Computed values

rhombohedral Sr6YGaB6O18 (No. 148) by a fit to the RPA's screening (on r2SCAN's bands) -> range-separation parameter 1.44 Å⁻¹
V2B3 (Cmcm) by r²SCAN -> current spin polarization (I_maj − I_min)/(I_maj + I_min) 0.00 %, minimum plasma frequency over all directions 4.03 eV, maximum plasma frequency over all directions 5.07 eV, ρλ 10.3 10⁻¹⁶ Ω m², ρ × λ (best axis) 8.2 10⁻¹⁶ Ω m², worst-axis ρλ product 13.2 10⁻¹⁶ Ω m²
Ti2AlC MAX phase (P63/mmc), spin-orbit: if heavy by phonons alone in r2SCAN, at 300 K -> ρ_ph(300 K) 11.14 μΩ·cm, electron MFP at 300 K (r²SCAN, incl. SOC correction if any) 15.7 nm [measured: resistivity = 36 μΩ cm (211 MAX phase, 300 K)]
tetragonal BiNdO2Cl2 (102) surface (No. 99) by r²SCAN -> surface energy σ 0.73 J/m^2
tetragonal hafnium iron phosphide (HfFe4P2) (No. 136) by r²SCAN -> heat of formation -0.57 eV atom⁻¹
rhombohedral Ag-Al compound Ag3Al5 (No. 160), spin-orbit: if heavy by anisotropic Eliashberg theory in r2SCAN -> anisotropic Eliashberg T_c (r2SCAN, with any spin-orbit correction) 0.0 K
high-pressure clinoenstatite (MgSiO3) (No. 15), temperature: 300 by HSE -> κ_L along c at 300 K (HSE06, phonon BTE) 13.33 W/mK [measured: MgSiO3 (enstatite, Pbca): thermal conductivity = 4.34 W/(m K) (293 K)]
Mn7InN2 (P4/mmm) by r²SCAN -> maximum atomic magnetic moment μ_max 4.04 Bohr magnetons, saturation magnetization 0.23 T, magnitude of the spin polarisation P at the Fermi energy 23 %, energy advantage of parallel spin alignment over the best alternative arrangement -85 meV per magnetic atom
delafossite CuGaO2 (R-3m) by r²SCAN -> ρ 6.27 g/cm^3, energy above the lowest-energy combination of other phases -14 meV/atom, E_coh 4.58 eV atom⁻¹ [measured: density = 6.034 g/cm³ (X-ray)]
tetragonal Gd-Ni-Ga compound GdNiGa3 (No. 107) by r²SCAN -> maximum atomic magnetic moment μ_max 7.11 Bohr magnetons, saturation magnetization 0.00 T, magnitude of the spin polarisation P at the Fermi energy 0.00 %, energy advantage of parallel spin alignment over the best alternative arrangement -6 meV per magnetic atom
orthorhombic potassium sodium manganese oxide (KNaMnO2) (No. 66) by r2SCAN+U -> magnetic moment per atom 0.00 Bohr magnetons per atom
orthorhombic scandium hafnium nitride (Sc3HfN4) (No. 65) by Ziman's formula (on r2SCAN's electron-phonon coupling, with PBEsol's spin-orbit correction) -> phonon-limited (1/ρ)(dρ/dT) at T = 300 K 0.525 % per K
tetragonal scandium gallium telluride (Sc5GaTe4) (No. 87), (001) slab by r2SCAN+rVV10 -> surface energy σ 0.62 J/m^2
orthorhombic lithium aluminum sulfide (LiAlS2) (No. 33), (110) slab by r²SCAN (remark: may be polar) -> surface energy σ 0.72 J/m^2
tetragonal Ni-Zn-Al compound NiZnAl4 (114) surface (No. 140), spin-restricted by r²SCAN -> work function Φ 4.37 eV
LaY5Cu4 (P4/m), (211) surface by r²SCAN -> surface energy σ 1.08 J/m^2
monoclinic Pd-Sn compound Pd3Sn4 (No. 12) by Eliashberg theory (on r2SCAN's linear response, with PBEsol's spin-orbit correction) -> r2SCAN electronic specific heat coefficient γ, including any spin-orbit correction 6.90 mJ/(mol K²), anisotropic Eliashberg T_c (r2SCAN, with any spin-orbit correction) 0.0 K, electron-phonon mass enhancement parameter λ at the r2SCAN level, after any spin-orbit coupling correction 0.35, T_c from the isotropic Eliashberg equations using r2SCAN with any SOC correction applied 0.0 K, electron–phonon coupling constant times mean square phonon energy 55.4 meV², r2SCAN logarithmically averaged phonon energy ħω_log, with the spin-orbit coupling correction if any 10.5 meV
monoclinic Ga3BN4 (No. 8) by HSE -> heat of formation -0.47 eV atom⁻¹
AgIn5Se8 (P-42m) by Boltzmann equation in r2SCAN -> fractional contribution of intermode tunnelling to κ_ph at T = 300 K from the phonon Boltzmann equation in r2SCAN 5.36 %, max-to-min anisotropy ratio of the phonon thermal conductivity at 300 K from r²SCAN BTE calculations 2.47, smallest principal value of the lattice thermal conductivity tensor at 300 K from the Boltzmann transport equation with r²SCAN 1.03 W/mK, r2SCAN BTE mode-averaged phonon linewidth normalized by frequency at 300 K 1.96 %, average lattice thermal conductivity at 300 K (r2SCAN) 2.04 W/mK
NaBiTe2 (R-3m) by r2SCAN+rVV10 -> r2SCAN-BTE phonon thermal conductivity at 300 K, maximised over all directions 1.62 W/mK
Ti3Sn (Pm-3m), (221) surface by r2SCAN+rVV10 -> work function Φ 4.01 eV
trigonal Sb3Te2S (No. 164) by r2SCAN+rVV10 -> ρ 5.96 g/cm^3, energy above the lowest-energy combination of other phases 10 meV/atom, E_coh 2.90 eV atom⁻¹, total density of states (TDOS) at E_F 0.00 per eV per atom
cubic Hf-Co-In compound Hf2CoIn (No. 225) by r²SCAN -> −Re(ε)/Im(ε) at a wavelength of 633 nm 0.00, R at 633 nm 55 %, ⟨ε_2^inter⟩ (λ = 800–2500 nm) 24.1, mean absorption cross section per unit volume of a small sphere in water at wavelengths from 700 to 1350 nm 3.3 μm² per μm³, mean absorption cross section per unit volume of a small sphere in water at wavelengths from 400 to 700 nm 12.0 μm² per μm³
tetragonal lithium titanium sulfide (Li4TiS4) (No. 121) by r²SCAN -> heat of formation -1.50 eV atom⁻¹